{"compound": "ordered CoSn0.5Ge0.5", "space_group": "P2_1/c, #14", "method": "r²SCAN", "volume [Å^3/atom]": 15}
{"compound": "Cs2CuAuI6", "space_group": "I4/mmm", "system": "(100) surface, 16.1 Å film", "method": "HISS", "theoretical band-gap energy [eV]": 1.9}
{"compound": "EuFe2P2", "space_group": "I4/mmm, #139", "method": "HSE06", "density of electronic states g(E) within roughly 0.2 eV on either side of the Fermi level [states/eV per atom]": 0.339, "DOS spin polarization near EF [%]": 23.07, "largest atomic spin magnetic moment [Bohr magnetons]": 6.888}
{"compound": "Cu2PtC6N8H6", "space_group": "P-3m1, #164", "system": "neutral C-on-Cu antisite defect (CCu), 69 atoms per supercell", "method": "r²SCAN+D3(BJ)", "net spin magnetic moment per cell [Bohr magnetons]": 1, "largest atomic spin magnetic moment [Bohr magnetons]": 0.648}
{"compound": "U2Ir2Sn", "space_group": "P4/mbm", "system": "(100) surface, 11.4 Å film", "method": "GGA-PBEsol", "average distance from each atom to its closest neighbor [Å]": 2.754, "z_max − z_min of the slab's atomic positions [Å]": 9.773, "smallest interatomic separation [Å]": 2.706}
{"compound": "Rh2ZnGe", "space_group": "P4/mmm", "system": "(110) surface, 6.4 Å film", "method": "r²SCAN+D3(BJ)-ATM", "electron work function [eV]": 4.7}
{"compound": "ZrV2Te6", "system": "Te-site P (P_Te) (next to 2 V and 1 Zr) in a sheet, sublattice concentration 1/18", "method": "GGA-PBEsol", "substitution energy E_sub [eV]": 0.5}
{"compound": "InGa4PN3Sb", "space_group": "Cm", "method": "r²SCAN", "remark": "doubtful: the cell and its end members may not have kept one structure", "ΔH_mix relative to InGa4P4Sb (Imm2) and InGa4N4Sb (Imm2) [meV per atom]": 100.6}
{"compound": "famatinite (Cu3SbS4)", "system": "S-site Sn (SnS), 25% Sn-doped", "method": "GGA-PBEsol", "density of electronic states g(E) within roughly 0.4 eV on either side of the Fermi level [states/eV per atom]": 0.355}
{"compound": "Mn2FePdNi2", "space_group": "P4mm, #99", "system": "(1 1 0) facet, d_slab = 3.9 Å", "method": "r²SCAN", "average distance from each atom to its closest neighbor [Å]": 2.436, "z_max − z_min of the slab's atomic positions [Å]": 2.199, "smallest interatomic separation [Å]": 2.324}
{"compound": "Ba2Au5SbAs2", "space_group": "P-4m2, #115", "method": "GGA-PBEsol", "volume [Å^3/atom]": 25}
{"compound": "CsAuTeSe2", "space_group": "C2/c, #15", "system": "(0 0 1) facet, d_slab = 7.3 Å", "method": "HSE06", "theoretical band-gap energy [eV]": 2.2}
{"compound": "Ta2Mo3", "space_group": "I4/mmm, #139", "system": "neutral missing Mo atom (VMo) (8-fold site), Mo-rich limit, 25-atom supercell", "method": "r²SCAN+D3(BJ)+SOC", "remark": "doubtful: it includes the strain energy of another functional's geometry", "formation energy E_f [eV]": 3.7}
{"compound": "Co3Si", "space_group": "Pmmn", "system": "(100) surface, 7.9 Å film", "method": "WC", "electron work function [eV]": 5.0}
{"compound": "Pd3Se", "space_group": "Cmcm, #63", "method": "PET-OMat-S (machine-learned potential)", "bulk modulus K [GPa]": 108}
{"compound": "Ru2Ir3Zn", "space_group": "P4/mmm, #123", "system": "(1 1 0) facet, d_slab = 7.6 Å", "method": "HSE06", "density of electronic states g(E) within roughly 0.2 eV on either side of the Fermi level [states/eV per atom]": 0.717}
{"compound": "Ag4Zn2Al", "space_group": "Cmmm", "system": "Sn substituting for Al, 1 in 4", "method": "LDA", "remark": "doubtful: it includes the strain energy of another functional's geometry", "substitution energy E_sub [eV]": 0.7}
{"compound": "Cd4HgSeTe4", "space_group": "Cm", "system": "Ga substituting for Cd (site 4 of 4), 1 in 12", "method": "GGA-PBEsol", "remark": "doubtful", "substitution energy E_sub [eV]": 0.7}
{"compound": "InVO4-V", "system": "In-site Ge (Ge_In), sublattice concentration 1/4", "method": "GAM", "theoretical energy gap between occupied and unoccupied states [eV]": 0.287}
{"compound": "MoCu", "space_group": "P4/mmm, #123", "system": "(1 1 0) facet, d_slab = 7.2 Å", "method": "HISS", "electron work function [eV]": 4.1}
{"compound": "Sb2SeTe2", "space_group": "P-1", "system": "Cl substituting for Se (6-fold site), 1 in 6", "method": "HSE06+D3(BJ)", "remark": "doubtful: it includes the strain energy of another functional's geometry", "substitution energy E_sub [eV]": 0.1}
{"compound": "Pd3In", "space_group": "Pm-3m", "system": "Pt substituting for In, 25% Pt", "method": "GGA-PBEsol", "density of electronic states g(E) within roughly 0.4 eV on either side of the Fermi level [states/eV per atom]": 0.898}
{"compound": "Ra2Sn", "space_group": "Fm-3m, #225", "system": "(1 1 0) facet, d_slab = 9.0 Å", "method": "GGA-PBEsol", "remark": "doubtful", "density of electronic states g(E) within roughly 0.2 eV on either side of the Fermi level [states/eV per atom]": 0.565}
{"compound": "Nb15Ru", "space_group": "Pm-3m, #221", "system": "neutral missing Nb atom (VNb) (site 2 of 4), Nb-rich limit, 32-atom supercell", "method": "r²SCAN", "formation energy E_f [eV]": 2.2}
{"compound": "CaPd6Cu6", "space_group": "C2/m", "method": "r²SCAN", "cell length a [Å]": 9.889, "unit cell dimension b [Å]": 8.776, "c lattice constant [Å]": 4.919}
{"compound": "LaZnAl", "space_group": "Pnma, #62", "system": "(0 0 1) facet, d_slab = 11.2 Å", "method": "HISS", "remark": "doubtful: it includes the strain energy of another functional's geometry", "surface energy γ [J/m²]": 1.5}
{"compound": "Hf3NbCN2", "space_group": "I4mm", "system": "(100) surface, 4.5 Å film", "method": "r²SCAN+SOC", "electron work function [eV]": 2.9}
{"compound": "stannite Cu2ZnSiTe4", "space_group": "I-42m", "system": "Ni substituting for Zn, 1 in 4", "method": "HSE06", "remark": "doubtful: it includes the strain energy of another functional's geometry", "substitution energy E_sub [eV]": 0.8}
{"compound": "Rb2GeClBr3", "space_group": "Immm, #71", "system": "(1 0 0) facet, d_slab = 5.2 Å", "method": "PBEsol+D3(BJ)", "E_vac − E_CBM [eV]": 2.8}
{"compound": "Mg6PtAg2", "space_group": "P-3m1, #164", "method": "EAM (force field)", "minimum optical phonon frequency ω_min at the Γ point (imaginary modes negative) [1/cm]": 63.35}
{"compound": "IrCu", "space_group": "C2/m", "system": "(100) surface, 4.3 Å film", "method": "MS-B86bl", "electron work function [eV]": 5.1}
{"compound": "MgScPt4Si2", "space_group": "Amm2, #38", "system": "Pt-site Pd (PdPt) (site 2 of 2), sublattice concentration 1/12", "method": "GGA-PBEsol", "density of electronic states g(E) within roughly 0.4 eV on either side of the Fermi level [states/eV per atom]": 0.305}